First-principles data

K2TaNbO6 (R3m), -0.75% (0001) biaxial strain | DFT-PBE | E_strain: 1.366 meV atom⁻¹ | ⟨σ_∥⟩ (tension positive): -2.311 GPa
LuPb2NbO6 (P4/mmm) | DFT-PBEsol | mean atomic volume: 14.1 Å³ per atom
AlIn2N3 (P-3m1) | PBE0 | theoretical smallest direct gap: 2.746 eV
Al3As2Sb (Imm2), +2% [010] uniaxial strain, lateral dimensions fixed | DFT-PBEsol | lowest Γ-point phonon frequency excluding acoustic modes (imaginary reported as negative): 73.14 cm-1
AuAgAl4 (Cccm), in the AuCuAl4 lattice | DFT-PBE | density of electronic states g(E) within roughly 0.4 eV on either side of the Fermi level: 0.322 states/eV per atom
dhcp Al (P63/mmc) | MACE-MPA-0 (machine-learned potential) | bulk modulus B: 80 GPa; vs measured: Al (Fm-3m): bulk modulus 70 GPa
γ-TaNO, -0.5% [010] uniaxial strain | DFT-PBEsol | direction-averaged hole mass m_h (harmonic mean): 1.050 m_e | E_strain: 0.349 meV atom⁻¹ | uniaxial stress (tension positive): -1.523 GPa
Bi3InN4 (I4/mmm) | DFT-PBEsol | mean atomic volume: 15.6 Å³ per atom